[PBEsol with a finer k-mesh on r2SCAN+rVV10 geometries] a shorted capacitor of wurtzite Al0.67Sc0.33N (0001) between Pt(111) electrodes, 8 cation planes thick, ordered alloy with zigzag chains of the rarer cation, fcc Pt strained to fit the film, abrupt single-domain model, with 2/3 N added for each outermost cation at its top interface, polarized toward the top interface (remark: not checked against measurements; includes any change in the interface's reconstruction): energy change from the stoichiometric interface (relative to N2 at 0 K, uncorrected) = 0.49 eV per N added